First-principles data

Compound	Symmetry	Case	Method	Result
CaCl2-type calcium dibromide	Pnnm	(100) biaxial strain, ε = -1.2%	vdW-DF-cx	harmonic mean of the directional hole effective masses 1.020 m₀; strain energy E_s 0.904 meV per atom; mean in-plane stress σ_∥ (positive = tensile) -0.382 GPa
CdZn4S5	I-4m2	-	DFT (PBEsol)	volume per atom 20.3 Å³ per atom
Cu2AgNi	I-4m2	+2.4% strain along [110], no Poisson relaxation	PET-MAD-S 1.6 (machine-learned potential)	strain energy E_s 4.753 meV per atom; tension-positive uniaxial stress 4.935 GPa
CoLi2OF3	C2/m	-	PBE+U	maximum local spin moment 3.030 Bohr magnetons